free-standing fluorite (Fm-3m) CeO2(100) slab with 2 cation layers, clean surface / one-shot HSE06 on r2SCAN+rVV10 orbitals and geometries (remark: not checked against measurements; it may have no barrier to the lower form; one-shot gaps come out too wide in this compound; only metastable; the k-mesh can miss a band edge) / E_EA on the high-vacuum-level side of the film: 2.62 eV / electron affinity of the surface with the lower vacuum level: 2.58 eV / computed band gap (counting any surface states): 4.44 eV
Si2ON2 (space group Cmc21, #36), Au substitutional on Si / G0W0 from r2SCAN + r2SCAN relaxation energies (remark: spin-orbit coupling matters here, and is left out; less sure for a partly filled d or f shell; an unsure finite-size correction; the host's gap may be too narrow; not converged with the cell's size; not checked against measurements) / ε(-2/-3) − E_v: 4.74 eV / ε(-3/-5) − E_v: 6.84 eV
polar orthorhombic (Pca21) ZrO2, single-domain (101) epitaxial film at +1% in-plane biaxial strain, 1 ∥ long axis, 3 ∥ polarization defined relative to the fluorite phase / DFT-r2SCAN (remark: not checked against measurements) / elastic tensor component C11: 325 GPa / elastic tensor component C22: 388 GPa / elastic tensor component C33: 378 GPa / elastic tensor component C23: 122 GPa / elastic tensor component C13: 92 GPa / elastic tensor component C12: 117 GPa
C (space group Fd-3m), Cu on C's site, charge +1, spin 1, about C3v symmetry / DFT-HSE06 / net spin magnetization summed over all C sites: 1.60 electrons / net spin magnetization summed over all Cu sites: 0.40 electrons
C-type Y2O3, Ag at an interstitial site / DFT-HSE06 (remark: a lower state may be missing; the carriers may be the host's own; less sure for a partly filled d or f shell; a charge may not be stable; the host's gap may be too narrow; this method missed its lab check) / ε(+3/+2) − E_v: 0.36 eV / E_c − ε(+3/+2): 5.29 eV
Ge, N on a lattice site, at the measured lattice, charge 0, spin 1/2, about C3v symmetry, nucleus: Ge with 4 Ge at 2.45 to 2.48 Å, 4.21 Å from the atom with the most spin, mean of 3 alike / PBEsol on HSE06 geometries (remark: probably depends on the cell's size; sensitive to the k-mesh; rough, as it's sensitive to the k-mesh; the isotropic part lacks core polarization) / isotropic ⁷³Ge hyperfine constant: -0.48 MHz / b(⁷³Ge) (hyperfine tensor with A∥ = a + 2b): -0.36 MHz
CCCHO* + O* → CCCO* + OH* step on the (211) surface of Rh / r2SCAN+rVV10//rev-vdW-DF2 (remark: not checked against measurements; the slab's lower magnetic state isn't used) / reaction energy E_rxn, non-interacting separate adsorbates: -0.58 eV
4H-SiC (space group P63mc, #186), H at an interstitial site paired with a C-site vacancy, 4H polytype, charge +1, on the C site with 4 Si at 1.89 Å, atom: C with 4 Si at 1.88 to 1.91 Å, 3.0 Å from the defect / HSE06 ΔSCF on r2SCAN geometries (remark: such values missed their lab check) / carbon 1s core-electron binding energy minus its value at the same site in the defect-free lattice: 0.71 eV / C 1s BE shift referenced to the mean over C sites in the pristine host: 0.69 eV
Si–N bond cleavage by HF together with H3O⁺ in the silicon nitride cluster model Si(NH2)F2-N(SiH3)2 in aqueous solution, 1 M pre-complexed etchant, +3 explicit H2O, associative route / PBE0-D3(BJ)/SMD//B3LYP-D4 (remark: this method missed its lab check; probably overstates the barrier, as another protonated group would leave first; ωB97M-V's Si-N barriers are far below those from measured etch rates) / effective activation Gibbs energy at 25 °C (maximum rise above the lowest preceding minimum, reactants included): 31.0 kJ/mol / log10 of the pseudo-first-order Eyring rate constant per bond in s⁻¹ at 25 °C and 1 mol/L preassociated etchant: 7.4
OH-terminated amorphous HfO2 (6.7 OH nm⁻²), reaction GeH4 → GeH3* + H*, cell footprint 1.19 nm² / rev-vdW-DF2//r2SCAN+rVV10 (remark: r2SCAN+rVV10 missed its lab check on barriers; one patch of a glass that a learned potential made) / barrier height measured from the adsorbed state: 1.45 eV / E_TS relative to the separated reactants: 1.14 eV
rock salt-type GaN:Lu (50% of cations), relaxed lattice parameters and positions (zero stress), one Ga24Lu24N48 SQS, no configurational averaging / HSE06 on r2SCAN+rVV10 geometries (remark: not checked against measurements) / VBM relative to wurtzite, aligned at the anions: 0.78 eV / ΔE_c relative to wurtzite (anion-aligned): 0.03 eV
bixbyite In2O3 (space group Ia-3), interstitial N, charge 0, spin 1/2, about C1 symmetry, nucleus: In with 5 O at 2.11 to 2.21 Å and 1 N at 2.40 Å, 2.4 Å from the atom with the most spin / DD-PBE0 on HSE06 geometries (remark: the isotropic part lacks core polarization) / isotropic part of the ¹¹⁵In hyperfine interaction: 201 MHz / axial component of the ¹¹⁵In hyperfine tensor, (A∥ − a_iso)/2: 19.9 MHz
fluorine-terminated TiN(111) with fluorine on every site that the next nitrogen layer would occupy, H2 adsorbed, cell footprint 0.93 nm² / r2SCAN+rVV10 (remark: not checked against measurements) / energy change on adsorption of the intact molecule (negative if bound): -0.04 eV
the gas-phase dissociative electron attachment e⁻ + BClBr → BCl⁻ + Br / B2GP-PLYP-D3(BJ)//ωB97X-D3(BJ) (remark: not checked against measurements) / reaction threshold energy from thermochemistry at 0 K: 2.82 eV
surface reaction Mo(NH3)Br4(ads) → Mo(NH3)Br3(ads) + Br(ads) on the Mo/N-terminated (001) plane of β-Mo2N / r2SCAN+rVV10//rev-vdW-DF2 (remark: this method puts whole depositions too far uphill; may include the slab's own magnetism) / reaction energy E_rxn, non-interacting separate adsorbates: -0.07 eV
ZnEt2 adsorbed on a free monolayer of h-BN, coverage 0.74 per nm², intact / HSE06-D3//r2SCAN+rVV10 (remark: not checked against measurements) / adsorption energy (negative if bound): -0.52 eV
C_Ni defect 5.0 Å beneath the Ni/Si-terminated (010) surface of NiSi, b < a < c setting, C relaxes off-site / rev-vdW-DF2 / height of the carbon atom over the uppermost atoms of the pristine surface: -4.98 angstrom / shift of C from its lattice site: 0.95 angstrom / distance from the carbon atom to its nearest silicon neighbor: 1.90 angstrom / distance from the carbon atom to its nearest nickel neighbor: 2.01 angstrom / Bader effective charge of C: -2.32 e / largest host-lattice atomic displacement u_max: 0.51 angstrom
CCHCCH2O adsorbed on the Ru(10-11) surface / RPBE//rev-vdW-DF2 (remark: the same calculation in rev-vdW-DF2 missed its lab check) / reaction energy to form it from the gases CH4, H2O and H2: 5.18 eV
a-GaZnO (Ga:Zn = 2:1), O atom (bonded to 3 Ga at 1.86 to 1.91 Å) (the higher in coupling of 2 such), quenched sample no. 2, free of defects / DFT-r2SCAN (remark: such values missed their lab check; a learned potential made the glass) / electric quadrupole coupling constant C_Q of the O-17 nucleus: 5.67 MHz / asymmetry parameter η of the electric field gradient tensor: 0.03
single F-for-O substitution in an amorphous oxide with cation composition In:Ga:Zn = 1:1:4, O site with bond lengths of 1.84, 1.88 Å (O–Ga) and 2.02, 2.25 Å (O–Zn) before defect formation, ε_F at the CBM, μ = ½E(F2) and ½E(O2) / DFT-r2SCAN (remark: a learned potential made the glass; not checked against measurements; one site in one model; includes a lasting rearrangement of the glass) / formation energy at charge +1: -1.18 eV
gaseous CBr2I⁻, anion of: dibromoiodomethyl radical / ωB97M-V//ωB97X-D3(BJ) / spin multiplicity of the ground state: 1
TiTaN2 (space group I41/amd), Cu migration by the interstitial mechanism, an ordered alloy / RPBE on r2SCAN geometries (remark: not checked against measurements) / migration energy along [100]: 0.67 eV / migration barrier in all three dimensions: 0.76 eV / solution energy at the highest saddle point, relative to bulk Cu: 7.91 eV
gaseous LaMe2(OH)⁺, doublet, cation of: hydroxodimethyllanthanum / ωB97X-D3(BJ) / highest Hirshfeld spin density on any one methyl ligand: 0.86 / Hirshfeld spin density on the hydroxide ligand: 0.00
t-phase Hf0.5Zr0.5O2 (space group P42/nmc) with 3.12 cation% Ti, relaxed lattice parameters and positions (zero stress), one Zr16Hf15TiO64 SQS, no configurational averaging / r2SCAN+rVV10 / mean net Bader charge of Ti: 2.32 e / mean net Bader charge of Hf: 2.74 e / mean net Bader charge of Zr: 2.70 e / mean net Bader charge of O: -1.35 e